DFT results

With OFR2, we obtain for N7PTi5Zr3 in No. 21 (intermediate pair) (remark: doubtful: it includes the strain energy of another functional's geometry) a defect–defect interaction energy (negative if attractive) of 0.732 eV. With mBEEF, we obtain for Al2Cd16Mg3Te21 in No. 8 (near configuration) (remark: doubtful: it includes the strain energy of another functional's geometry) a defect–defect interaction energy (negative if attractive) of 0.051 eV. Calculations on Au5PtSb6Sn6 in No. 1 (intermediate pair) with r2SCAN (remark: doubtful: the reference from which the result counts may be unsound) yield a defect–defect interaction energy (negative if attractive) of -0.115 eV. With MS-PBEl, we obtain for CNb4O8Sr2Ta in No. 42 (intermediate pair) (remark: doubtful: it includes the strain energy of another functional's geometry) a defect–defect interaction energy (negative if attractive) of 0.103 eV.